First-principles data

* Ta solute at the Σ9(114)[1-10] STGB in bcc W, area per solute atom of 0.85 nm²: PBEsol (remark: only its sign in r2SCAN was checked against measurements) change in Griffith work of interfacial separation per solute atom (Rice-Wang, negative if embrittling), solute at the energetically preferred site on either fracture surface 0.37 eV
* substitutional Ti on Al sites at the Al₃Sc(111)/TiN(111) interface (N-terminated TiN), 0.87 nm² of interface per solute atom, surface cell ratio 1:4, relative rotation 0°, residual TiN strain -3.4% / -3.4%: RPBE (remark: the same calculation in r2SCAN missed its lab check; an idealized interface, with no sites tried inside the TiN; the conductor would break within itself first) effect of solute on work of separation, per solute atom, Rice-Wang (positive = cohesion-enhancing, negative = embrittling), Al₃Sc-side fracture surface carrying the solute 1.66 eV
* B substituting for Si at the coincidence interface of tetragonal MoSi2(110) with N-terminated wurtzite AlN(000-1), one solute atom per 0.71 nm², matched at 4:9 surface cells, rotated by 0.1°, AlN strained by -2.8% and -3.1%: RPBE (remark: the same calculation in r2SCAN missed its lab check; an idealized interface, with no sites tried inside the AlN; the fracture surfaces are metastable; the conductor would break within itself first) effect of solute on work of separation, per solute atom, Rice-Wang (positive = cohesion-enhancing, negative = embrittling), MoSi₂-side fracture surface carrying the solute -0.69 eV
* hcp Ru (21-31) twin boundary, Sn segregant, area per solute atom of 0.93 nm²: RPBE (remark: only its sign in r2SCAN was checked against measurements) change in Griffith work of interfacial separation per solute atom (Rice-Wang, negative if embrittling), solute at the energetically preferred site on either fracture surface -1.81 eV